| compound | case | method | remark | out-of-plane IR intensity per cell [km/mol] |
|---|---|---|---|---|
| α-cristobalite SiO2(101) surface with 4.9 single silanol groups per nm² | band of the symmetric C-H stretch of CH3 bonded to Hf (one mode per cell) at the reacting site after the step O-H* + HfCp2Me2 → O-Hf(C5H5)2Me* + CH4, 1.6 nm² per periodic cell | r2SCAN+rVV10 | not checked against measurements; the product may have lower forms | 3.7 |